Calculated properties

Cl on O's site next to La on Al's site in α-Al2O3 (R-3c) (charge 0, spin 1/2, about C1 symmetry, nucleus: Al with 6 O at 1.85 to 2.11 Å, 2.95 Å from the atom with the most spin) was studied in HSE06 (remark: this charge is never the stable one), where its ²⁷Al nuclear quadrupole coupling constant (NQCC) equals 8.04 MHz, its asymmetry parameter η equals 0.51, its net unpaired spin inside the atomic Voronoi polyhedron equals 0.197 electrons, its atomic s spin population ρs (PAW sphere) equals 0.056 electrons, its net p-electron spin within the atom's projector augmented-wave sphere equals 0.033 electrons and its integrated d spin density inside the atomic PAW sphere equals 0.013 electrons. Zr on Al's site in wurtzite AlN (P63mc) (charge 0, spin 1/2, about Cs symmetry, nucleus: Al with 4 N at 1.85 to 1.90 Å, 3.25 Å from the atom with the most spin, mean of 2 alike) was studied in PBEsol on HSE06 geometries, where its ²⁷Al nuclear quadrupole coupling constant (NQCC) equals 2.30 MHz and its net unpaired spin inside the atomic Voronoi polyhedron equals 0.012 electrons.